Computed values

When Mn substituting for Ni at the Σ3 (111)[1-10] symmetric tilt grain boundary in fluorite NiSi2 (one solute atom per 0.88 nm²) is calculated with RPBE (remark: not checked against measurements), the minimum segregation energy over all sites, relative to a substitutional site in bulk NiSi2 (negative if bound) is 1.35 eV.
When Cl-for-Ni substitution at the coincidence-site-lattice interface of NiSi2(111) and 3C-SiC(111), both Si-terminated (one solute atom per 1.13 nm², matched at 9:13 surface cells, rotated by 13.9°, SiC strained by 2.9% and 2.9%) is calculated with DFT (PBEsol) (remark: not checked against measurements; an idealized interface, with no sites tried inside the SiC; the solute relaxes over 1 Å off that site), the minimum segregation energy over all sites, relative to a substitutional site in bulk NiSi2 (negative if bound) is -2.23 eV.